{"formula": "ordered MoSe1.4Te0.6", "sg": "Cm, #8", "case": "2D sheet, layer count 2", "xc": "rev-vdW-DF2", "remark": "doubtful", "valence band maximum below the vacuum level [eV]": 5.5}
{"formula": "BeZn2S3", "sg": "P3m1, #156", "case": "(11-20) surface plane, slab thickness = 5.5 Å", "xc": "r2SCAN meta-GGA", "valence band maximum below the vacuum level [eV]": 6.4}
{"formula": "T2-MgAl2C2", "case": "(10-11) surface plane, slab thickness = 10.5 Å", "xc": "HSE06@PBE", "valence band maximum below the vacuum level [eV]": 4.1}
{"formula": "SnSSe", "sg": "P3m1, #156", "case": "2D sheet, layer count 3", "xc": "PBE0@PBE", "remark": "doubtful", "valence band maximum below the vacuum level [eV]": 6.8}